formula; system; functional; remark; (+2/+1) charge transition level above the VBM of In0.5Ga0.5As [eV]
O-vacancy–2H complex near the interface of an Al2O3 overlayer on In0.5Ga0.5As(110); 0.3 Å inside the amorphous Al2O3 layer, measured from interface 1 with the upper (110) face of In0.5Ga0.5As; HISS; "one site in one model; one charge is only metastable; includes a wider rearrangement of the stack; the same calculation in HSE06 missed its lab check"; 2.40